Calculated properties

With PET-OMat-S (machine-learned potential), we obtain for the neutral Va_Al defect in cubic LiAg2Al (space group Fm-3m) (32-atom cell, from the pure elements) an E_form of 1.42 eV. Calculations on the (10-11) surface of Al2S3 (space group R-3c) (7.5 Å film) with DFT (PBEsol) yield an IP of 6.87 eV. With DFT (r2SCAN), we obtain for the neutral Va_Y defect in hexagonal yttrium nitride (space group P6_3/mmc) (48-atom cell, N-rich) an E_form of 5.93 eV. With DFT-LDA, we obtain for monoclinic NbWS2Se2 (space group Pm) a N(E) within ~0.4 eV of E_F of 0.482 states/eV per atom. Calculations on monoclinic ordered TiSi0.5Ge1.5(100) surface (space group C2) (8.7 Å film) with DFT (r2SCAN) yield a work function φ of 4.29 eV. Calculations on the Br_Se defect (9-fold site) in tetragonal ordered Na0.5Li0.5CuSe (space group P4mm) (12.5% Br) with DFT (PBEsol) yield a mean distance between the dopant and its 9 nearest neighbours of 3.154 Å and a relative change in volume per atom of 15.16 %. Calculations on orthorhombic Sc2AlN3 (space group Cmcm) with DFT-LDA yield a cell volume per atom of 10.1 Å³/atom. Calculations on the neutral Va_Bi defect (next to 3 Ga and 1 In) in trigonal InGa2Bi3 (space group P3m1) (24-atom cell, from the pure elements) with PET-MAD-S 1.6 (machine-learned potential) yield an E_form of 1.79 eV. With EAM (force field), we obtain for Zr2Al (space group I4/mcm) a cell volume per atom of 21.4 Å³/atom. Calculations on the Pd_Li defect in tetragonal lithium hydroxide (space group P4/nmm) (under -1% of biaxial strain in the (001) plane, 1 in 8) with SCAN (remark: doubtful: it includes the strain energy of another functional's geometry) yield a substitutional energy of 5.03 eV. With DFT (PBE), we obtain for rhombohedral ordered GaP0.2As0.8(11-20) surface (space group R3m) (6.0 Å film) an electron affinity of 4.71 eV. Calculations on Ag (space group Fm-3m) with DFT (PBE) yield a N(E) within ~0.4 eV of E_F of 0.279 states/eV per atom. With Stillinger-Weber (force field), we obtain for monoclinic ordered Hg0.6Zn0.2Cd0.2Se0.2Te0.8 (space group Cm) a VRH shear modulus G of 17.49 GPa, a Young's modulus E in the Hill approximation of 46.58 GPa, a highest phonon frequency at q = 0 for the cell used in the calculation of 259.5 1/cm, a Hg3Zn2SeTe4–Hg3Cd2SeTe4 mixing energy (Cm endmembers as reference) of -6.595 meV atom⁻¹, a Poisson's ratio (Hill) of 0.332 and a speed of sound (longitudinal, polycrystalline) of 3.096 km/s. With rev-vdW-DF2, we obtain for monoclinic FeNiCl4 (space group C2/m) a cell volume per atom of 20.0 Å³/atom. Calculations on orthorhombic ordered Ga0.8Al0.2Sb(100) surface (space group Imm2) (8.7 Å film) with DFT (r2SCAN) yield an IP of 4.81 eV. Calculations on diamond cubic silicon(111) surface (space group Fd-3m) (15.7 Å film, hydrogen-capped) with WC yield an electron affinity of 3.91 eV.